## Mo(110) surface with a 1/2 ML (2×1) oxygen overlayer in threefold sites, surface Mo atom (bonded to H, O and 10 Mo; 1.1 Å below the adsorbate-free surface's top heavy atom) beside intact adsorbed SiH3(NMe2), coverage 0.89 per nm²
r²SCAN+rVV10 results
remark: at best metastable, as a reacted form is lower
d(Mo–H): 1.89 angstrom
d(Mo–O): 2.09 angstrom
d_min(Mo–Mo): 2.62 angstrom
longest Mo–Mo bond: 3.21 angstrom